First-principles data

At the r²SCAN+rVV10//rev-vdW-DF2 level, SiH(CH₃)₃ on Ir(111) (remark: the same calculation in rev-vdW-DF2 missed its lab check on binding energies) shows an adsorption free energy in the harmonic approximation at 200 °C and 10 Pa of 0.49 eV, an adsorption free energy in the harmonic approximation at 300 °C and 10 Pa of 0.71 eV and an adsorption free energy in the harmonic approximation at 400 °C and 10 Pa of 0.92 eV.
At the r²SCAN+rVV10 level, Pt(MeCp)Me3 adsorbed on bare monoclinic HfO2(-111) (coverage 0.76 per nm², intact) shows a deformation energy of the surface of 0.14 eV, an adsorbate contribution to the deformation energy of 0.08 eV, an interaction energy between the distorted adsorbate and distorted surface of -1.34 eV and an adsorption energy contribution from nonlocal vdW correlation of -0.61 eV.
At the HSE06 ΔSCF level, an Al atom (bonded to 4 As at 2.45 Å; 6.4 Å into the Al0.25Ga0.75As from the interface) in a stack of pseudomorphic Al0.25Ga0.75As on GaAs(001) (remark: atoms' shifts narrowly missed their lab check; one small model of the interface; the alloy is an ordered stand-in; the frozen core made Al's shifts 12% off in test molecules) shows an Al 2p binding energy shift relative to the average inside the Al₀.₂₅Ga₀.₇₅As layer of 0.00 eV.
At the rev-vdW-DF2 level, the reaction Ru(Me-amd)(CO)2* → Ru(Me-amd)(CO)* + CO* on Ru/Si-terminated CsCl-type RuSi(110) (Me-amd: N,N'-dimethylacetamidinate) shows a d(Ru–C) at the transition state for the bond being cleaved of 2.50 Å, an imaginary frequency of the transition state (magnitude, rigid slab) of 100 cm⁻¹, a net charge on the adsorbate at the saddle point (Bader partitioning) of -0.57 e and a ZPE correction to E_a,fwd of -0.10 eV.
According to RPBE//rev-vdW-DF2, the cyclo-CH(O)CH₂CHCHCHCH adsorption structure on Rh(111) (remark: the same calculation in rev-vdW-DF2 missed its lab check) has a formation energy w.r.t. H₂O(g) + CH₄(g) + H₂(g) of 7.94 eV.
According to RPBE//rev-vdW-DF2, the reaction Pt(CH2CHCH2)2* → Pt(CH2CHCH2)* + CH2CHCH2* on Si-terminated PtSi(011) (axes b < a < c) (remark: this method puts whole depositions too far uphill) has a reaction energy at infinite separation of the adsorbed species of 0.00 eV.
At the r²SCAN+rVV10 level, antipolar o-HfO₂ (Pbca) with 3.12% anion-site N doping compensated by V_O on 1.56% of O sites (stress-free, Hf32O61N2 cell) shows an average Bader charge per Hf atom of 2.71 e, an average Bader charge per O atom of -1.37 e and an average Bader charge per N atom of -1.73 e.
According to r²SCAN+rVV10, 4-atom Ti cluster on the Cu(100) surface (unreacted with the surface) (remark: this method missed its lab check; its magnetic state differs between methods) has an energy of the heaped or upright form less the flat-lying form of 1.44 eV.
According to transition-state theory on r²SCAN+rVV10, the reaction Si-Si + HF → Si-F + H-Si of one molecule with one Si-Si bond in Si-rich hydrogenated amorphous silicon nitride (a-SiN:H, 13 at.% H, Si₅₂N₅₆H₁₆ supercell) (at one 2.41 Å bond picked as typical, with the attacked Si bonded to 1 H, 2 N and 1 Si, and the leaving Si to 3 N and 1 Si at angles of 107°, 110° and 111° to the bond) (remark: not checked against measurements; the glass is a bond-switching model; other bonds change too; no tunnelling or back reaction) has a lg A at 900 °C (prefactor A in s⁻¹, incl. ZPVE contribution) of 13.4.
According to B2GP-PLYP-D3(BJ)//ωB97X-D3(BJ), the gas-phase dissociative electron attachment e⁻ + As(CF3)3 → As(CF3)2⁻ + CF3 (remark: not checked against measurements) has a thermochemical threshold E_th(0 K) of -0.03 eV.
According to ωB97M-V/SMD//B3LYP-D4, the second intermediate in the aqueous cleavage of the Ge-Ge bond of GeH(GeH3)F-GeH3 (a cluster model of germanium) by F⁻ (3 further explicit waters, etchant at 1 mol/L, associative path; at this point: with the bond broken and a new group on the center) (remark: a structure keeps a stray imaginary mode) has an IAO partial charge of the central Ge of 1.11 e, an IAO-derived partial atomic charge on the Ge being displaced of -0.39 e and a new-bond Ge–O Wiberg index of 0.30.
At the LDA level, perovskite SrHfO3 with 1 Hf vacancy and 2 O vacancies in 8 formula units (lowest arrangement found, stress-free, space group P1, pseudocubic axes a ≤ b ≤ c) (remark: the same calculation in PBEsol on the r2SCAN+rVV10 structure missed its lab check) shows an electronic dielectric constant along a of 4.20, a clamped-ion permittivity along the b axis of 4.18 and an ε_∞ along c of 4.20.
At the RPBE//r²SCAN+rVV10 level, the reaction In(CH3)3(g) + H* → In(CH3)2* + CH4(g) (exchange with a surface group; the molecule's C atom bonds to the surface group's H atom, and the rest of the molecule stays on the surface) at a surface N atom on hydrogen-covered GaN(0001̄) (H on three top atoms in four, 1.05 nm² cell) (remark: not checked against measurements) shows an adsorption energy of the reactant before it reacts (negative values mean binding) of -0.46 eV, an overall reaction energy, from separated reactants to separated products of -0.49 eV, a reaction energy from separated reactants to adsorbed products, before desorption of -0.40 eV and an energy of desorption of the gaseous product of -0.09 eV.
According to r²SCAN+rVV10, initially bare bixbyite In2O3(111), after replacing 6.8 O per nm² by S (1.78 nm² cell) (remark: from a provisional projection) has a ⟨ICOHP⟩ of intact In–O back bonds, before modification, surface In sites taking up 3 added S of -2.74 eV and a final-state average ICOHP of the unbroken back bonds to O of surface In atoms having 3 added S neighbours of -2.79 eV.
At the a collision-limit estimate on CCSD(T)//PBE0-D3(BJ) level, the gas-phase reaction Rh(allyl)(CO)2 → Rh(allyl)(CO) + CO (remark: not checked against measurements) shows a common logarithm of an upper bound on the high-pressure-limit rate constant in s⁻¹ at 200 °C of -2.2, a common logarithm of an upper bound on the high-pressure-limit rate constant in s⁻¹ at 300 °C of 1.3 and a common logarithm of an upper bound on the high-pressure-limit rate constant in s⁻¹ at 400 °C of 3.8.
According to HSE06, polar o-HfO₂ with 3.12% of the cations replaced by Mn and 1.56% of the O sites left vacant as compensation (stress-free, one quasi-random Hf31MnO63 cell) (remark: not checked against measurements) has an average high-frequency dielectric constant ε_∞ of 4.39.